Calculated properties

bcc rubidium, substitutional Ba, 1 in every 32 substituted by r2SCAN => lattice constant a 5.724 Å, mean distance from the doped site to its 8 nearest neighbours 4.954 Å, change in volume per atom -1.097 %